Formula & Case & Functional & Remark & Shortest adsorbate-surface Ni-Ni bond length [angstrom] & Nearest-neighbour Cl_ads–Ni_surf distance [angstrom] & r$_{max}$(Ni–N), adsorbate-internal bonds [angstrom] & r$_{max}$(C–N), adsorbate-internal bonds [angstrom] & d(C–C) in the adsorbate [angstrom] & r$_{max}$(Ni–Cl), adsorbate-internal bonds [angstrom] \\
\hline
Ni(tmeda)Cl2 adsorbed on Al/Ni-terminated NiAl(110) precovered with 21.9 Ni per nm² & 1.64 nm² cell, tmeda: tetramethylethylenediamine & rev-vdW-DF2 & the program warned about an electronic state; an adsorbed state may be short-lived & 2.70 & 2.17 & 2.08 & 1.49 & 1.51 & 2.27 \\